First-principles data

gas-phase reaction Zr(NHEt)(NMe2)3 → ZrH(NMe2)3 + HN=CHMe; PBE0-D3(BJ) (remark: not checked against measurements; the saddle lies below the separated products); ΔH^‡(298 K), single step: 163.9 kJ mol⁻¹; entropy of activation at 298 K and 1 bar (one step): -22 J/(mol K)
a free-standing (112) film of 8 cation layers cut from tetragonal (P42/nmc) Hf0.5Zr0.5O2, indexed on a 3.6 × 3.6 × 5.2 Å cell, Hf and Zr in alternate planes, with 1 × (O replaced by NH) on each face per 37 Å² cell; HSE06 on r²SCAN+rVV10 geometries (remark: not checked against measurements; it may have no barrier to the lower form; sensitive to the arrangement of H; only metastable; the k-mesh can miss a band edge); ionization energy of the surface with the higher vacuum level: 6.09 eV; lower of the two faces' vacuum levels minus the valence band edge energy: 5.35 eV; electron affinity referenced to the higher of the slab's two vacuum levels: 2.17 eV; lower-vacuum-level-side electron affinity: 1.43 eV; calculated bandgap (counting any surface states): 3.9 eV
MoOI2 adsorbed on Si-terminated t-MoSi2(112); optB88-vdW//rev-vdW-DF2 (remark: the same calculation in rev-vdW-DF2 missed its lab check; some starts fell apart, so it may be short-lived); adsorption energy (negative values indicate binding): -4.49 eV; ΔE_form (ref. Mo(s), HI(g), H2O(g), H2(g)): -3.83 eV
alpha-quartz silica in P3_221, No. 154, phosphorus dopant on a silicon site, with the pure elements as reservoirs; HSE06 hybrid DFT (remark: not checked against measurements); formation energy with the Fermi level at midgap: 2.71 eV; preferred defect charge q with the electron chemical potential at mid-gap: 1 e; defect formation energy of the +1 charge state for EF at the valence band edge: -1.20 eV; defect formation energy of the -1 charge state for EF at the valence band edge: 10.56 eV
ZrO2 with the monoclinic P21/c structure, Ga acceptors on 6.25% of the cation sublattice, O-site vacancies (1.56%) providing charge compensation, clamped to the polar phase's (001) plane at 0% biaxial strain, in its own lowest orientation, one quasi-random Zr30Ga2O63 cell; r²SCAN+rVV10 (remark: not checked against measurements); average clamped static dielectric constant: 19.7; out-of-plane static permittivity at fixed strain, long axis along the film normal and twofold axis in plane: 16.7; mean electronic dielectric constant: 4.84; smallest principal component of the clamped static dielectric tensor: 16.4; second-largest principal static permittivity at constant strain: 21.0; greatest principal value of the static relative permittivity tensor at zero strain change: 21.7
body-centered cubic thallium, r2SCAN structure; PBEsol + Boltzmann transport with a constant relaxation time (remark: the same calculation in r2SCAN missed its lab check on Hall coefficients for a constant mean free path; the lattice has imaginary phonons at 295 K in one or more functionals); ordinary RH (295 K, B → 0): -0.649 ×10⁻¹⁰ m³/C
an adlayer of CH3C on Si-terminated Mo3Si(110), 1.35 nm² cell; RPBE//rev-vdW-DF2 (remark: not checked against measurements); mean formation energy per adsorbate at 0.7 per nm², against CH4(g) and H2(g): 2.43 eV; mean formation energy per adsorbate at 3.0 per nm², against CH4(g) and H2(g): 2.42 eV; mean formation energy per adsorbate at 4.4 per nm², against CH4(g) and H2(g): 2.57 eV; mean formation energy per adsorbate at 5.9 per nm², against CH4(g) and H2(g): 2.67 eV; mean formation energy per adsorbate at 7.4 per nm², against CH4(g) and H2(g): 2.81 eV; mean formation energy per adsorbate at 8.9 per nm², against CH4(g) and H2(g): 3.04 eV
added Cu atom in a-MgSiO3, charge +1, Fermi level at mid-gap, mean over cells' lowest sites; HSE06 on r²SCAN geometries (remark: not checked against measurements; a learned potential made the glass; the glass settled further in some cells); incorporation energy relative to an isolated Cu atom: -2.77 eV
Hf0.5Zr0.5O2 with the monoclinic P21/c structure, Sc acceptors on 18.8% of the cation sublattice, O-site vacancies (4.69%) providing charge compensation, stress-free, one quasi-random Hf13Zr13Sc6O61 cell; r²SCAN+rVV10; O effective coordination number: 3.4; average bond length of O: 2.125 Å
wurtzite zinc oxide in P6_3mc, No. 186, antimony dopant on a zinc site, charge +2, spin 1/2, about C3v symmetry, nucleus: O with 1 Sb at 1.99 Å and 3 Zn at 2.09 Å, 1.99 Å from the atom with the most spin; DD-PBE0 on HSE06 geometries (remark: this charge is never the stable one); a_iso(¹⁷O): -113 MHz; ¹⁷O anisotropic HFCC A_aniso (A∥ = A_iso + 2A_aniso): -20.5 MHz; oxygen-17 quadrupole coupling constant (QCC): -3.91 MHz; spin density integrated over the atom's Voronoi cell: 0.122 electrons
beta-silicon nitride, arsenic dopant on a nitrogen site, 6h N site, charge +2, As relaxed off the site, like an interstitial beside a vacancy, no free-carrier scattering, 1e20 defects/cm³; PBEsol (partly with r²SCAN force constants) + T-matrix and Boltzmann transport (remark: the same calculation in r2SCAN missed its lab check on dopants that give free carriers; the defect's scattering is probably a little low; this method makes the pure crystal's conductivity far too high); mean phonon-defect scattering rate at 2 THz (force-constant perturbation only): 12 ns⁻¹; mean phonon-defect scattering rate at 3 THz (force-constant perturbation only): 230 ns⁻¹; mean phonon-defect scattering rate at 4 THz (force-constant perturbation only): 150 ns⁻¹; mean phonon-defect scattering rate at 6 THz (force-constant perturbation only): 180 ns⁻¹; mean phonon-defect scattering rate at 8 THz (force-constant perturbation only): 180 ns⁻¹; mean phonon-defect scattering rate at 12 THz (force-constant perturbation only): 190 ns⁻¹
a perfect crystal of fcc Cu, pulled normal to (113) at 0 K with the lateral lattice held and no shear, in its smallest cell, which allows no slip, tension positive; RPBE; σnn(ε = 0%): 0.0 GPa; σnn(ε = 3%): 4.6 GPa; σnn(ε = 6%): 8.2 GPa; σnn(ε = 9%): 11.1 GPa; σnn(ε = 12%): 13.3 GPa; σnn(ε = 15%): 15.0 GPa
zinc-blende InP in F-43m, vacancy of P, net spin 1 μB at charge 0 and 0 μB at charge -1; r2SCAN meta-GGA (remark: one charge is never the lowest (negative U); from an extrapolated curve; such barriers missed their lab check, and real ones can be far lower); classical thermal barrier for hole capture from the 1D configuration-coordinate model, starting charge state -1: 0.22 eV
tetragonal rutile tin dioxide, titanium dopant on a tin site, charge +1, spin 1/2, about C2v symmetry, nucleus: Sn with 6 O at 2.06 to 2.09 Å, 4.2 Å from the atom with the most spin, mean of 4 alike; HSE06 hybrid DFT; spin density integrated over the atom's Voronoi cell: 0.000 electrons
Ga(NMe2)3 adsorbed on fluorinated bixbyite In2O3(111), with 10.1 F per nm², coverage 0.56 per nm², intact; r²SCAN+rVV10 (remark: the gap nearly closes, so it's sensitive to the cell and method; one of several forms of this termination; a bond of the surface opens); surface deformation energy: 2.21 eV; distortion energy of the adsorbate, E_dist,ads: 1.66 eV; interaction energy of adsorbate and substrate frozen in their adsorbed geometries: -7.41 eV; dispersion component of the adsorption energy from the nonlocal correlation functional: -0.84 eV
monoclinic HfO2(-111) hydroxylated to 2.3 bridged and 2.3 terminal OH groups/nm², intact adsorbed SiCl4, coverage 0.76 per nm²; r²SCAN on r²SCAN+rVV10 geometries (remark: at best metastable, as a reacted form is lower); adsorbate-induced vacuum level shift relative to the adsorbate-free surface: 0.51 eV